Simulation summary

formula  symmetry  system  functional  remark  result
HfZrO4  Pc  F on O's site next to Sc on Hf's site, polar orthorhombic phase, Hf and Zr in alternate (001) planes, charge +1, spin 1/2, on the O site with 2 Hf and 1 Zr at a mean 2.11 Å, about C1 symmetry, nucleus: Zr with 7 O at 2.09 to 2.24 Å, 2.16 Å from the atom with the most spin  DD-PBE0 on HSE06 geometries  a lower, rearranged state exists  ⁹¹Zr quadrupole coupling constant CQ 14.2 MHz; Voronoi atomic spin population ρ -0.013 electrons
monoclinic ZrO2  #14  (Ga_Zr–Ti_Zr) defect complex, charge 0, spin 1/2, about C1 symmetry, nucleus: Zr with 7 O at 2.05 to 2.23 Å, 2.15 Å from the atom with the most spin  HSE06  not checked against measurements; a lower, rearranged state exists  ⁹¹Zr quadrupole coupling constant CQ -31.8 MHz; asymmetry of the EFG tensor 0.38